Calculated properties

Formula & System & Theory & Remark & Fermi level, counted upwards from the conduction band minimum, at which the ion takes two electrons and parts into a neutral O vacancy and a distant ion (charge +1) [eV] \\
\hline
single F-for-O substitution in an amorphous InGaZnO$_{4}$ model obtained by cooling at 270 K ps⁻¹ & O site originally coordinated by two Ga at 1.90 and 2.04 Å and two In at 2.12 and 2.30 Å & HSE06 hybrid DFT & a learned potential made the glass; not checked against measurements; one site in one model; includes a lasting rearrangement of the glass & 0.75 \\